Simulation summary

[r2SCAN-D4 on a saddle from the learned potential OrbMol-v2] formation of IrH2Cl3 from IrCl3 and H2 by gas-phase oxidative addition (remark: not checked against measurements; DFT didn't confirm this saddle; strong spin-orbit coupling is left out): transition-state energy without ZPE or thermal corrections vs. the free reactants (singlet route, step 1 of 2) = 31.0 kJ mol⁻¹
[r2SCAN-D4 on a saddle from the learned potential OrbMol-v2] formation of NiHCl3 from NiCl2 and HCl by gas-phase oxidative addition (remark: not checked against measurements; DFT didn't confirm this saddle): transition-state electronic energy relative to the separated reactants (triplet path) = 173.1 kJ/mol
[PW6B95-D3(BJ) on a saddle from the learned potential OrbMol-v2] the gas-phase reaction HfCl4 + SiH(OSiH3)3 → Hf(Si(OSiH3)3)Cl3 + HCl, second reactant: a molecular model of a hydride; surface modeled: silica (remark: not checked against measurements; DFT didn't confirm this saddle): singlet TS electronic energy with respect to the isolated reactants = 133.7 kJ mol⁻¹
[PW6B95-D3(BJ) on a saddle from the learned potential OrbMol-v2] the gas-phase abstraction Al(CH3)3 + Cl → Al(CH2)(CH3)2 + HCl (remark: not checked against measurements; DFT didn't confirm this saddle): electronic energy of the doublet transition state relative to the separated reactants = -37.3 kJ mol⁻¹
[r2SCAN-D4 on a saddle from the learned potential OrbMol-v2] the gas-phase oxidative addition CuCl + H2O → CuH(OH)Cl (remark: not checked against measurements; DFT didn't confirm this saddle): singlet TS electronic energy with respect to the isolated reactants = 46.3 kJ mol⁻¹
[r2SCAN-D4 on a saddle from the learned potential OrbMol-v2] vapor-phase SiH2 insertion into a bond of CrO2Cl2 producing CrO2(SiH2Cl)Cl (remark: not checked against measurements; DFT didn't confirm this saddle): transition-state energy without ZPE or thermal corrections vs. the free reactants (singlet route, step 1 of 2) = -96.2 kJ mol⁻¹, transition-state energy without ZPE or thermal corrections vs. the free reactants (singlet route, step 2 of 2) = -212.1 kJ mol⁻¹
[PBE0-D3(BJ) on a saddle from the learned potential OrbMol-v2] the gas-phase ligand exchange RuOF4 + AlCl3 → RuOClF3 + AlCl2F (remark: not checked against measurements; DFT didn't confirm this saddle): transition-state energy without ZPE or thermal corrections vs. the free reactants (singlet route, step 1 of 2) = -67.1 kJ mol⁻¹
[r2SCAN-D4 on a saddle from the learned potential OrbMol-v2] formation of CuH(SiHCl2)I from CuI and SiH2Cl2 by gas-phase oxidative addition (remark: not checked against measurements; DFT didn't confirm this saddle): transition-state electronic energy relative to the separated reactants (triplet path) = 188.4 kJ/mol
[r2SCAN-D4 on a saddle from the learned potential OrbMol-v2] formation of RhH2Cl3 from RhCl3 and H2 by gas-phase oxidative addition (remark: not checked against measurements; DFT didn't confirm this saddle; a ground state's spin is unsure; a far lower saddle may exist): transition-state energy without ZPE or thermal corrections vs. the free reactants (singlet route, step 1 of 2) = -2.5 kJ mol⁻¹
[PW6B95-D3(BJ) on a saddle from the learned potential OrbMol-v2] vapor-phase SiF2 insertion into a bond of MoO2I2 producing MoO2(SiF2I)I (remark: not checked against measurements; DFT didn't confirm this saddle): transition-state energy without ZPE or thermal corrections vs. the free reactants (singlet route, step 1 of 2) = -19.2 kJ mol⁻¹, transition-state energy without ZPE or thermal corrections vs. the free reactants (singlet route, step 2 of 2) = -66.7 kJ mol⁻¹
[PW6B95-D3(BJ) on a saddle from the learned potential OrbMol-v2] formation of RhHClI(PF3)2 from RhCl(PF3)2 and HI by gas-phase oxidative addition (remark: not checked against measurements; DFT didn't confirm this saddle): transition-state energy without ZPE or thermal corrections vs. the free reactants (singlet route, step 2 of 2) = -72.6 kJ mol⁻¹
[PBE0-D3(BJ) on a saddle from the learned potential OrbMol-v2] formation of RhHCl3I from RhCl3 and HI by gas-phase oxidative addition (remark: not checked against measurements; DFT didn't confirm this saddle; a ground state's spin is unsure): transition-state electronic energy relative to the separated reactants (triplet path) = -21.7 kJ/mol